DFT results

CaYSeS in R3m by MACE-MPA-0 (machine-learned potential) => elastic constant C44 56.72 GPa, Poisson's ratio (Hill average) 0.233, longitudinal speed of sound in a polycrystal 5.388 km/s, transverse speed of sound in a polycrystal 3.180 km/s, elastic Debye temperature 366.2 K
RaGaAs in P3m1 by PET-MAD-S 1.6 (machine-learned potential) => elastic constant C44 24.41 GPa, Poisson's ratio (Hill average) 0.355, longitudinal speed of sound in a polycrystal 2.887 km/s, transverse speed of sound in a polycrystal 1.370 km/s, elastic Debye temperature 146.6 K
HgZn4STe4 in R3m by PBEsol => elastic constant C44 19.05 GPa, Poisson's ratio (Hill average) 0.319, longitudinal speed of sound in a polycrystal 3.582 km/s, transverse speed of sound in a polycrystal 1.848 km/s, elastic Debye temperature 204.5 K
Sr2PdAl in R3m by PET-OMat-S (machine-learned potential) => elastic constant C44 8.04 GPa, Poisson's ratio (Hill average) 0.381, longitudinal speed of sound in a polycrystal 3.670 km/s, transverse speed of sound in a polycrystal 1.612 km/s, elastic Debye temperature 165.9 K
Mn2ZnC in P63/mmc by PET-OMat-S (machine-learned potential) => elastic constant C44 85.90 GPa, Poisson's ratio (Hill average) 0.271
Sr2MnCu3As4 in P-4m2 by SevenNet-0 (machine-learned potential) (remark: not the ground state) => elastic constant C44 23.04 GPa, Poisson's ratio (Hill average) 0.369
CoNiCu2 in P-6m2 by MACE-MPA-0 (machine-learned potential) => elastic constant C44 46.96 GPa, Poisson's ratio (Hill average) 0.323, longitudinal speed of sound in a polycrystal 5.186 km/s, transverse speed of sound in a polycrystal 2.652 km/s, elastic Debye temperature 393.2 K
Nb4CuGaC2 in P-6m2 by MACE-MPA-0 (machine-learned potential) => elastic constant C44 67.50 GPa, Poisson's ratio (Hill average) 0.320, longitudinal speed of sound in a polycrystal 5.606 km/s, transverse speed of sound in a polycrystal 2.883 km/s, elastic Debye temperature 393.7 K